First-principles data

Within r2SCAN+rVV10, CoGaNbS4 [#6] is found to have a largest atomic moment of 2.09 μB and a lead of parallel spins over the best other order of -145 meV per magnetic atom. BeB10C4(001) [#5] was studied in r²SCAN (remark: may be polar), where its surface energy equals 2.4 J/m².